{"formula": "am-HfO2 with a surface OH concentration of 6.7 per nm²", "case": "surface Hf atom (bonded to 6 O, and to S of the adsorbate; 3.3 Å below the adsorbate-free surface's top heavy atom) beside intact adsorbed HexSH, adsorbed at a surface density of 0.84 × 10¹⁴ per cm²", "xc": "HSE06 ΔSCF on r2SCAN+rVV10 geometries", "remark": "its lab check passed, but had no case like this; one small patch, and a learned potential made the glass; less sure for a transition metal in a compound", "Hf 4f7/2 BE shift from the substrate signal [eV]": 0.20}